Formula & Symmetry & System & Functional & Remark & Result \\
\hline
HgZnS2 & Pmn21 & Hg on Zn's site, in the growth that favours it most & r2SCAN with HSE06 band edges & - & defect formation energy ΔH$_D$,q (q = 0, E$_F$ = E$_V$) 0.09 eV \\
cooperite (PtS) & - & Cl$_{\mathrm{S}}$, in the growth that favours it most & r2SCAN with HSE06 band edges & further charges may be stable & defect formation energy ΔH$_D$,q (q = +1, E$_F$ = E$_V$) 0.66 eV; defect formation energy ΔH$_D$,q (q = 0, E$_F$ = E$_V$) 2.29 eV \\